Computed values

Formula & Symmetry & Case & Functional & Remark & ΔE$_{f}$ [eV] \\
\hline
MnMoP$_{2}$ & P6$_{3}$/mmc & neutral v$_{\mathrm{P}}$, 32-atom supercell, referenced to the pure elements & r2SCAN & doubtful & 2.85 \\
Cd7HgS7Se & R3m & neutral Cd vacancy (site 7 of 7), 48-atom cell, from the pure elements & r2SCAN+D4 & doubtful: it includes the strain energy of another functional's geometry & 4.62 \\